| Compound | Symmetry | Theory | Result |
|---|---|---|---|
| TmRuB2 | Pnma | r²SCAN | permittivity at 633 nm (ε1) 8.5; permittivity at 633 nm (ε2) 22 |
| SrLaTiO$_{4}$ | Aem2, orthorhombic | r²SCAN+U | mean electron effective mass 1.10 electron masses |
| Tl$_{2}$ZrSeS$_{2}$ | P2$_{1}$/m, monoclinic | HSE06 | computed least direct gap 1.19 eV; computed band gap with spin-orbit coupling 1.16 eV; computed least direct gap with spin-orbit coupling 1.16 eV |
| magnesium indium telluride (MgIn$_{2}$Te$_{4}$) | I$\bar{4}$2m, tetragonal | r²SCAN+rVV10 | mean Bader basin volume (Mg) 7.7 Å³; mean Bader basin volume (In) 24.5 Å³; mean Bader basin volume (Te) 47.2 Å³ |
| Tl$_{3}$PaU$_{2}$Se$_{6}$ | C2/m, monoclinic | r²SCAN+rVV10 | net magnetic moment 0.00 μB per atom |
| barium tetrafluoroborate (Ba(BF$_{4}$)$_{2}$) | C2/m, monoclinic | r²SCAN | mean electron effective mass 1.00 electron masses |
| MnMoN$_{2}$ | P6$_{3}$/mmc, hexagonal | r²SCAN shifted to the HSE06 gap | refractive index at long wavelengths 3.85; electronic permittivity 14.8; refractive index at 589 nm 4.74; birefringence at long wavelengths 0.612; birefringence at 589 nm 0.991; onset of direct absorption at 1 per μm 1.75 eV |
| Ti$_{4}$GaAl | C2/m, monoclinic | r²SCAN | interband ε2 (3 eV) 18; interband ε2 (5 eV) 7.9 |
| VCuZn | Cmme, orthorhombic | r²SCAN | absorption of a small sphere in water (400 to 700 nm) 13 μm²/μm³; absorption of a small sphere in water (700 to 1350 nm) 4.3 μm²/μm³ |
| Sr$_{5}$Mg$_{4}$In$_{4}$ | I4/m, tetragonal | r²SCAN | states at the Fermi level 0.67 per eV per atom |
| Li₂TlPSe₄ | I4̄2m | r²SCAN | r2SCAN gap without the coupling 1.58 eV |
| VN$_{3}$S$_{2}$Br$_{2}$ | P$\bar{1}$, triclinic | r²SCAN+rVV10 | field gradient Vzz (V) -5.59 ×10²¹ V/m²; field gradient's asymmetry (V) 0.52; quadrupole coupling size (V) 7.03 MHz; highest NQR line (V) 1.46 MHz |
| Mo$_{2}$Ga$_{3}$Al$_{4}$ | C2/m, monoclinic | r²SCAN | plasma frequency 2.99 eV; rms Fermi velocity 4.15 ×10⁵ m/s; resistivity times mean free path 24.3 ×10⁻¹⁶ Ω m²; lowest plasma frequency 2.83 eV; highest plasma frequency 3.08 eV; resistivity times mean free path along best axis 23.3 ×10⁻¹⁶ Ω m² |
| Y2ScAuN | P4/mmm | r²SCAN | electrons per atom (filled shells, Y 4d) 2.0; band centre from the Fermi level (filled shells, Y 4d) -2.35 eV; electrons per atom (filled shells, Sc 3d) 1.6; band centre from the Fermi level (filled shells, Sc 3d) -2.32 eV; electrons per atom (filled shells, Au 5d) 9.5; band centre from the Fermi level (filled shells, Au 5d) -4.63 eV |
| TlFePuO$_{6}$ | P$\bar{3}$1c, trigonal | r²SCAN | formation energy -1.76 eV per atom |
| CaAg$_{2}$MnBr$_{6}$ | R$\bar{3}$, rhombohedral | r²SCAN+U+rVV10 | volume 27.5 Å³ per atom |